First-principles data

r2SCAN+rVV10 predicts that CsReCl4 [Ama2] has an electron effective mass of 31.00 mₑ.